Computed values

SCAN+rVV10 run on Cs2Ag2TiS4 in P42/mcm, niobium atom occupying a titanium lattice site (NbTi), sublattice concentration 1/4 (remark: doubtful: it includes the strain energy of another functional's geometry) finished: ΔE_sub = 2.2 eV
BEEF-vdW run on 2H-NbS2 in P63/mmc finished: density of states within about 0.4 eV of the Fermi energy = 0.709 states/eV per atom
r2SCAN meta-GGA run on Mn3CrAl4B4 in Cm (remark: doubtful: it includes the strain energy of another functional's geometry) finished: energy of mixing ΔE_mix (reference states: MnAlB and CrAlB, both in space group Cmmm) = 1.737 meV per atom
r2SCAN meta-GGA run on TiGe3O8 in Pmmm, gallium atom occupying a germanium lattice site (GaGe) (site 2 of 3), sublattice concentration 1/9 finished: ΔE_sub = 1.2 eV
HSE06 hybrid DFT run on rubidium nickel tribromide in P63/mmc, neutral missing nickel atom (VNi), supercell size: 30 atoms (remark: not the ground state) finished: theoretical largest gap near EF = 2.681 eV, theoretical ε(lowest unoccupied) − ε(highest occupied) = 0.084 eV, M_tot per cell = 8 μB, largest on-site spin moment = 1.620 μB
PET-OMAD-S (machine-learned potential) run on V3Mo in Cmcm finished: formation energy per atom = -0.1 eV per atom
DFT-LDA run on CaSn2 in R-3m (remark: doubtful: it includes the strain energy of another functional's geometry) finished: formation energy per atom = -0.5 eV per atom
SG4 run on InAlSe2 in I4/mcm finished: density of states within about 0.2 eV of the Fermi energy = 0.083 states/eV per atom, Hill shear modulus = 24.58 GPa, Hill-averaged Young's modulus = 60.11 GPa, elastic tensor component C11 = 65.54 GPa, elastic tensor component C12 = 24.20 GPa, elastic tensor component C13 = 12.83 GPa
DFT (PBEsol) run on NaCl-type gadolinium phosphide(110), 10.0-Å-thick slab finished: magnetization M = 3.5 μ_B/atom
r2SCAN+D3(BJ) run on CsAsH in C2/m, neutral missing hydrogen atom (VH), supercell size: 54 atoms finished: M_tot per cell = 0.987 μB, largest on-site spin moment = 0.226 μB
r2SCAN meta-GGA run on LaPtGeSi in P21/m finished: formation energy per atom = -1.1 eV per atom
DFT (PBEsol) run on ZrCu4Al8 in Immm, neutral Cu vacancy, 26-atom cell, from the pure elements finished: formation energy = 0.8 eV
LDA+U+SOC run on NiGeO3 in R-3 finished: magnetization M = 0.4 μ_B/atom
AM05 run on MgZn3SSe3 in Cm finished: theoretical largest gap near EF = 1.887 eV, theoretical ε(lowest unoccupied) − ε(highest occupied) = 1.887 eV
HSEsol run on IrSn2 in Fm-3m, scandium atom occupying an iridium lattice site (ScIr), sublattice concentration 1/8 finished: density of states within about 0.4 eV of the Fermi energy = 0.342 states/eV per atom
r2SCAN+rVV10 run on Mo3WCr9 in R3m finished: density of states within about 0.4 eV of the Fermi energy = 1.071 states/eV per atom, energy of mixing ΔE_mix (reference states: W4Cr9 and Mo4Cr9, both in space group R-3m) = 1.487 meV per atom
r2SCAN meta-GGA run on NbWSi3C5 in P3m1 finished: density of states within about 0.4 eV of the Fermi energy = 0.282 states/eV per atom
rev-vdW-DF2 run on La2Ir3PtSn4 in P-4m2, neutral Ir vacancy (5-fold site), 30-atom cell, from the pure elements (remark: doubtful: it includes the strain energy of another functional's geometry) finished: formation energy = -0.1 eV
DFT (PBEsol) run on VMn2As in Fm-3m, (110) surface, 12.0 Å film (remark: doubtful) finished: magnetization M = 0.2 μ_B/atom
HISS run on Sr4Mg3Ag(110) in P4/mmm, 8.6-Å-thick slab finished: theoretical energy gap = 0.0 eV
DFT (PBEsol) run on Mn2Fe4Pt3Ni3 in P4mm finished: density of states within about 0.4 eV of the Fermi energy = 0.951 states/eV per atom, spin polarization around the Fermi energy = -27.20 %, Hill shear modulus = 96.81 GPa, Hill-averaged Young's modulus = 250.9 GPa, elastic tensor component C11 = 373.4 GPa, elastic tensor component C12 = 73.65 GPa
r2SCAN+rVV10 run on Hf3Zr2S2Se8 in Cm, sheet, 1 layer finished: E_vac − E_CBM = 5.1 eV
HISS run on AgOF(010) in C2/m, 4.8-Å-thick slab (remark: doubtful: it includes the strain energy of another functional's geometry) finished: specific surface energy = 0.2 J/m2
HSE06+D3 run on Ga8Te3Se5 in Cm, ultrathin sheet, 1-layer (remark: doubtful) finished: ionization potential = 6.0 eV
mBEEF run on TiNiAl2(001) in Cmcm, 15.6-Å-thick slab finished: density of states within about 0.2 eV of the Fermi energy = 0.642 states/eV per atom
r2SCAN meta-GGA run on CuSbS2 in P-1, Ni substituting for Cu (2-fold site), 1 in 8 finished: ΔE_sub = 0.1 eV
HISS run on La2CuSi in R3m finished: theoretical energy gap = 0.0 eV
rVV10 run on SnGe7Se8 in Pm, neutral missing selenium atom (VSe) (site 5 of 8), relative to the pure elements, supercell of 32 atoms finished: formation energy = 1.9 eV
DFT (PBEsol) run on BaMg3Ga2 in C2/m finished: density of states within about 0.4 eV of the Fermi energy = 0.473 states/eV per atom, Hill shear modulus = 23.05 GPa, Hill-averaged Young's modulus = 57.80 GPa, Voigt-Reuss-Hill Poisson ratio ν_VRH = 0.254, longitudinal wave velocity of the polycrystalline aggregate = 4.243 km/s, transverse sound velocity vt of the polycrystalline aggregate = 2.438 km/s
DFT (PBEsol) run on ZrTa2N4 in Cmcm, arsenic atom occupying a nitrogen lattice site (AsN) (next to 4 Ta), x_As = 4.17% (remark: doubtful: the cells may differ in a second way, such as a distortion that only some of them made, so their differences needn't come from the stated change) finished: density of states within about 0.4 eV of the Fermi energy = 0.288 states/eV per atom
PET-OMAD-S (machine-learned potential) run on Mo4GaGeC2(11-20) in P-6m2, 4.6-Å-thick slab finished: specific surface energy = 2.4 J/m2
r2SCAN+SOC run on La2SbO2(101) in I4/mmm, 3.8-Å-thick slab (remark: doubtful: it includes the strain energy of another functional's geometry) finished: specific surface energy = 0.8 J/m2